Calculated properties

Zn$_2$Cd$_3$S$_3$Se$_2$ (space group Cm, No. 8), neutral Va$_{\mathrm{Se}}$ (next to 3 Cd and 1 Zn), 30-site supercell / r²SCAN / mean outward shift of the defect site's first shell of neighbours: -0.360 Å / largest shift of a host atom: 0.588 Å
B1 indium(III) nitride, (110) facet, 8.2 Å thick film / PBEsol / density of states within about 0.2 eV of the Fermi level: 0.234 states/eV per atom